Simulation summary

## Mg2(NO3)(OH)3 (P21, no. 4)
the Bethe-Salpeter equation (on r2SCAN's bands) results
Eb^BSE (lowest singlet exciton): 4.210 eV
energy offset ΔE of the lowest optically bright exciton from the lowest singlet state: 2720 meV
E(first non-dark singlet) − E(S1): 2720 meV
exciton singlet–triplet splitting: 462.2 meV